DFT results

RbH₂SeI in Pmma
functional: HSE06+BSE
binding energy of the lowest direct exciton: 1.139 eV
refractive index at 589 nm with excitons: 1.973

Ba₂Cu₃AgO₄ in C2/m, at a pressure of 1.5 GPa
functional: r²SCAN
lowest optical phonon at the zone centre (negative if imaginary): 24.71 cm⁻¹

LuInS₂ in P6₃/mmc
functional: mBEEF
mean electron effective mass: 0.39 electron masses

ScTaP2 in R-3m
functional: MACE-MPA-0 (machine-learned potential)
elastic constant C44: 124.7 GPa
Poisson's ratio (Hill average): 0.203
longitudinal speed of sound in a polycrystal: 5.788 km/s
transverse speed of sound in a polycrystal: 3.533 km/s
elastic Debye temperature: 454.5 K

ordered Sn₀.₂₅Si₀.₂₅Ge₀.₅ in C2/m
functional: r2SCAN+rVV10
theoretical band gap: 0.27 eV

Al₃PAsSb in P3m1, (11-20) in-plane biaxial strain of +2.4%
functional: r²SCAN
volume: 25.0 Å³ per atom

SnSbSe₃ in R-3
functional: mTASK
remark: doubtful: the gap is so narrow that the bands may be inverted
mean electron effective mass: 0.11 electron masses

CdZn₃Se₂Te₂ in R3m, uniaxial strain ∥ [11-20]: +1.5%
functional: r²SCAN
remark: without LO-TO splitting
highest zone-center phonon frequency: 222 cm⁻¹

BaPbSO6 in P312
functional: vdW-DF2
volume: 15.9 Å³ per atom

NaAuF₂ in P6₃/mmc
functional: r²SCAN
theoretical smallest direct gap: 0.828 eV

YRh2PtB in P4/mmm
functional: PBEsol+DMFT
largest lasting moment of a d shell in the paramagnet: 0.000 μB
largest instantaneous moment of a d shell: 1.189 μB

Na2CaZnF6 in Fm-3m
functional: HSE
lowest optical phonon at the zone centre (negative if imaginary): -135.8 cm⁻¹